At the r2SCAN level, RuPt3 (space group Pmmm) shows an E_f of 0.01 eV atom⁻¹.

According to HSE06, Al3InPAs3 (space group Cm) has an E_f of -0.22 eV atom⁻¹.